DFT results

| Crystal | Symmetry | Method | Formation energy [eV/atom] |
|---|---|---|---|
| Sc2MgGeP4 | P21/m | r²SCAN+rVV10 | -0.99 |
| Al4Ge3 | Amm2 | r²SCAN | 0.02 |
| ilmenite AgSbO3 | - | r²SCAN | -1.13 |
| orthorhombic Bi4TeS5 | Pmc2_1, No. 26 | r²SCAN+rVV10 | -0.40 |